{"formula": "Si dangling bond back-bonded to two Si and one O near the HfO2/Si(001) interface", "case": "0.4 Å into the Si from interface 1, the upper (001) face of Si against HfO2, total charge 0, reaction: Si-H → H in one of that atom's back bonds", "xc": "HSE06 + transition-state theory with a kT/h prefactor", "remark": "one path at one site in one model; this method missed its lab check", "log10 of the forward rate constant (s⁻¹) from the ZPE-corrected barrier at 125 °C": -10.8, "log10 of the forward rate constant (s⁻¹) from the ZPE-corrected barrier at 400 °C": -0.9}
{"formula": "intact Si–O bond near the interface between SiO2 and 4H-SiC(11-20)", "case": "0.2 Å into the 4H-SiC from interface 1, total charge 0, reaction: Si-O + H2O → Si-OH + H-O", "xc": "HISS + transition-state theory with a kT/h prefactor", "remark": "one path at one site in one model; may include a change elsewhere in the stack; not checked against measurements", "log10 of the forward rate constant (s⁻¹) from the ZPE-corrected barrier at 125 °C": -30.8, "log10 of the forward rate constant (s⁻¹) from the ZPE-corrected barrier at 400 °C": -12.7}